Simulation summary

Co substituting for Ir at the Σ3 (112)[1-10] symmetric tilt grain boundary in CsCl-type IrAl, substituting for Ir 1.4 Å from the boundary plane, one solute atom per 0.88 nm² / r2SCAN (remark: not checked against measurements) / E_seg vs. substitutional solute in bulk IrAl (E_seg < 0: segregation favored) -0.06 eV
gas-phase dissociative electron attachment e⁻ + Pt(MeCp)Me3 → PtMe3⁻ + MeCp / r2SCAN-D4//ωB97X-D3(BJ) (remark: not checked against measurements) / thermochemical threshold Eth(0 K) 1.23 eV
rhombohedral InGaZnO4 (R3m) with Ti substituting for 25% of the Zn (3.1×10²¹ dopants per cm³), crystalline, separate Ga and Zn layers, periodic dopants (q = 0), undoped r2SCAN cell, w/o SOC / LAK on r2SCAN geometries (remark: not checked against measurements; one dopant per cell can't show mixed charge states; dopant states pin the Fermi level, so the carrier count is an estimate) / number of conduction-band electrons per donor 0.80
the gas-phase dissociative electron attachment e⁻ + SiH2Ph → SiH2⁻ + Ph / r2SCAN-D4//ωB97X-D3(BJ) (remark: not checked against measurements) / thermochemical threshold Eth(0 K) 2.03 eV
diamond cubic Si, substitutional S dopant, total spin moment of 0 μB in the +2 charge state and 1 μB in the +1 charge state / HSE06 (remark: such barriers missed their lab check, and real ones can be far lower) / hole capture barrier from Marcus theory (initial charge state +1) 2.24 eV
SiH3(NMe2) adsorbed on bare amorphous InGaZnO4, coverage 0.86 per nm², intact / r2SCAN+rVV10 (remark: not checked against measurements; one small patch, and a learned potential made the glass; at best metastable, as a reacted form is lower in r2SCAN+rVV10) / energy of adsorption, negative when adsorption is favorable -2.23 eV
reaction Ti(N(CH3)2)Cp(NH)* → TiCp(NH)* + N(CH3)2* on N/Ti-terminated TiN(100) / rev-vdW-DF2 (remark: this method puts whole depositions too far uphill) / surface reaction energy ΔE, each adsorbate in its own cell 1.31 eV
gas-phase reaction AuCl(vtms) → AuCl + SiMe3(vinyl), vtms: vinyltrimethylsilane / ωB97M(2)//PBE0-D3(BJ) (remark: this method missed its lab check) / bond dissociation energy at 298 K (as an enthalpy) 218.8 kJ mol⁻¹
a Ga dangling bond (backed by two As and one O) near the interface of Al2O3 on cation-terminated In0.5Ga0.5As(001), 0.5 Å into the In0.5Ga0.5As from interface 2, the lower cation-terminated (001) face of In0.5Ga0.5As against Al2O3, total charge 0, reaction: Ga• + H2 → Ga-H + H / r2SCAN (remark: one path at one site in one model; the released atom ends up bonded, not free; the end is hardly a minimum; not checked against measurements) / final-state energy relative to the isolated neutral dangling bond and gas-phase H2 0.96 eV
amorphous phase of In-Ga-Zn-O with 2:3:1 cation stoichiometry, Ga atom (bonded to 4 O at 1.82 to 1.90 Å) (the higher in coupling of 2 such), defect-free, melt-quenched sample 1 / r2SCAN with semicore states (remark: such values missed their lab check; a learned potential made the glass) / C_Q (e²qQ/h) of ⁷¹Ga 14.3 MHz
reaction Rh(EtCp)* → Rh(cyclo[C(CHCH3)CHCHCHCH])* + H* on Rh(111) / rev-vdW-DF2 (remark: this method missed its lab check) / barrier height from the adsorbed reactant to the transition state 0.82 eV
reaction FSO3H(g) → OSFO2(g) + H(g), parent molecule: fluorosulfonic acid / ωB97M-V//ωB97X-D3(BJ) (remark: not checked against measurements) / BDE(0 K) 4.69 eV
CH3N(CH3)CH2CH2NCH3* → CH3NCH2CHN(CH3)CH3* + H* on Ni/Si-terminated NiSi(111) / rev-vdW-DF2 (remark: not checked against measurements) / surface reaction energy ΔE, each adsorbate in its own cell -0.46 eV
α-Al2O3 (R-3c), N on O's site next to Si on Al's site, charge 0, atom: Si with 1 N at 1.72 Å and 5 O at 1.79 to 1.97 Å, part of the defect / r2SCAN ΔSCF (remark: such values missed their lab check; the frozen core may make Si's shifts 10 to 20% too large) / Si 2p BE shift referenced to the silicon-on-aluminum defect with charge +1 -1.14 eV / initial-state Si 2p binding-energy shift with respect to the Si_Al defect with charge +1 -1.04 eV / final-state relaxation contribution to the Si 2p BE shift (reference: Si on the Al sublattice at charge +1) -0.10 eV
Au (Fm-3m), substitutional Mo dopant / PBEsol (remark: this method missed its lab check) / ΔEf at a hydrostatic volume change ΔV/V0 = -1.5% -13 meV / ΔEf at a hydrostatic volume change ΔV/V0 = +1.5% 11 meV / formation energy relative to the unstrained crystal at -2% biaxial strain in the (111) plane -53 meV / formation energy relative to the unstrained crystal at +2% biaxial strain in the (111) plane -17 meV / formation energy change ΔE_form (uniaxial stress ∥ [100], -1% strain) -3 meV / formation energy change ΔE_form (uniaxial stress ∥ [100], +1% strain) -4 meV
reaction Ni(dmap)2(g) + 3 SiH2I2(g) → NiSi2(s) + CH3N(CH3)CH2C(CH3)O(g) + CH3CHCH2(g) + CH3NCH2(g) + SiI2(g) + H2(g) + H2O(g) + 4 HI(g), dmap: 1-dimethylamino-2-propoxide / r2SCAN+rVV10//rev-vdW-DF2 (remark: this method missed its lab check, putting depositions too far uphill) / reaction energy from total electronic energies 4.91 eV / Gibbs reaction energy at 200 °C, all gases at 1 bar each -0.20 eV / Gibbs reaction energy at 300 °C, all gases at 1 bar each -1.15 eV / Gibbs reaction energy at 400 °C, all gases at 1 bar each -2.10 eV
HBr/InP(110) (4.1 molecules nm⁻² adsorbed on the clean surface), 1.47 nm² supercell / HSE06//r2SCAN+rVV10 (remark: r2SCAN+rVV10 missed its lab check on level shifts) / E_vac(modified) − E_vac(unmodified), each relative to the potential deep in the slab 1.15 eV
bare (001) face of TiSi2 in the C54 structure (Strukturbericht notation), Mo(CO)6 adsorbed, 1.57 nm² periodic slab, gas held at 10 Pa / transition-state theory on optB88-vdW//r2SCAN+rVV10 (remark: not checked against measurements; includes a rearrangement of the surface; the adsorbed molecule has a nearly broken bond; the slab has a lower form) / base-10 logarithm of the equilibrium fractional coverage of the intact adsorbate at 250 °C, without reactions 0.0
gas-phase reaction Zr(nBu)(NMe2)3 → ZrH(NMe2)3 + C4H8, C4H8: 1-butene / transition-state theory on PBE0-D3(BJ) (remark: not checked against measurements) / log10(k∞/s⁻¹) at 200 °C -1.6 / log10(k∞/s⁻¹) at 300 °C 1.0 / log10(k∞/s⁻¹) at 400 °C 2.7
interstitial Ir in amorphous HfO2, charge state +3, EF at midgap, averaged over the lowest-energy site of each cell / r2SCAN+rVV10 on r2SCAN geometries (remark: not checked against measurements; a learned potential made the glass; the glass settled further in some cells) / incorporation energy with respect to bulk Ir 3.79 eV / dissolution energy with respect to a free Ir atom -3.79 eV
zinc-blende GaP (F-43m), interstitial Ga, charge +2, spin 1/2, about Td symmetry, nucleus: P with 5 Ga at 2.41 to 2.46 Å, 2.41 Å from the atom with the most spin, mean of 4 alike / PBEsol on HSE06 geometries / Voronoi atomic spin population ρ 0.041 electrons
two-atom system of uncharged Ca and Te in free space, screened-to-unscreened ratio of the internuclear potential, for the lowest state found / scalar-relativistic r2SCAN (remark: not checked against measurements) / ratio of the interatomic potential to the unscreened nuclear Coulomb repulsion at 0.6 Å 0.0415 / ratio of the interatomic potential to the unscreened nuclear Coulomb repulsion at 0.7 Å 0.0287 / ratio of the interatomic potential to the unscreened nuclear Coulomb repulsion at 0.8 Å 0.0208 / ratio of the interatomic potential to the unscreened nuclear Coulomb repulsion at 0.9 Å 0.0156 / ratio of the interatomic potential to the unscreened nuclear Coulomb repulsion at 1 Å 0.0118 / ratio of the interatomic potential to the unscreened nuclear Coulomb repulsion at 1.1 Å 0.00896
amorphous SiO2 with 4.1 OH per nm², tricarbonyl(trimethylenemethane)ruthenium adsorbed on a full inhibitor layer of (3-aminopropyl)triethoxysilane (bound by APTES + H* → SiC7H18NO2* + C2H6O; 1.4 per nm²), less one molecule per cell,, 1.45 nm² cell, gas at 10 Pa / transition-state theory on ωB97M-V//r2SCAN+rVV10 (remark: not checked against measurements; one patch of a glass that a learned potential made; the slab has a lower form; with estimated vibrations) / base-10 logarithm of the equilibrium fractional coverage of the intact adsorbate at 250 °C, without reactions -6.8
ferroelectric NbLiO3, S dopant on an O site / DD-RSH-CAM (remark: this charge state isn't settled) / shortest S–Li separation, defect charge -1 2.21 Å / sulfur displacement from the lattice site in the -1 charge state 0.41 Å